DFT results

Ba-substituted m-phase ZrO2 (P21/c) with a Ba cation fraction of 6.25% and a compensating O-vacancy fraction of 3.12%, clamped to the polar phase's (111) plane at +2% biaxial strain, in its own lowest orientation, one quasi-random Zr30Ba2O62 cell
functional: r2SCAN+rVV10
mean Ba charge state from Bader partitioning, positive for electron loss: 1.54 e
mean Zr charge state from Bader partitioning, positive for electron loss: 2.67 e
mean O charge state from Bader partitioning, positive for electron loss: -1.34 e